First-principles data

Formula; Space group; System; Theory; Remark; ΔE relative to the P1 ordered structure (54% unlike pairs) [meV atom⁻¹]
SrAs2Se3S; P1; P1 order with 41% unlike pairs; SCAN; doubtful: it includes the strain energy of another functional's geometry; 6.282